Calculated properties

* Ca2MgCu4Ga3 (space group C222), Li_Cu defect (site 2 of 3), substituted fraction x = 1/12: PET-MAD-S 1.6 (machine-learned potential) ΔE_sub 0.1 eV
* Hf3Sn2S3Se7 (space group P3m1), Sb_S defect (site 2 of 3), substituted fraction x = 1/9: rVV10 ΔE_sub 3.2 eV
* Ag2HgGeSe2Te2 (space group C2), Cu substituting for Hg, 1 in 4: r2SCAN ΔE_sub 0.5 eV
* BaBOF3 (space group P21/c), Cl_F defect (site 1 of 3), substituted fraction x = 1/24: OFR2 (remark: doubtful: it includes the strain energy of another functional's geometry) ΔE_sub 2.8 eV